Within LDA, HgSeTeZn [#160] is found to have a formation enthalpy of -0.29 eV/atom.

Within PET-OMat-S (machine-learned potential), B2NbTa [#9] is found to have a formation enthalpy of -0.79 eV/atom.

Within LDA, TaNbO4 [Cmmm] (remark: doubtful: it includes the strain energy of another functional's geometry) is found to have a formation enthalpy of -2.93 eV/atom.

Within SevenNet-0 (machine-learned potential), Cd2HgS4Zn [#156] is found to have a formation enthalpy of -0.53 eV/atom.